Calculated properties

Ag2Pt3 (Cmcm, #63) / r2SCAN meta-GGA / bulk modulus 193 GPa
Pd5As (C2/m) / r2SCAN meta-GGA / bulk modulus 166 GPa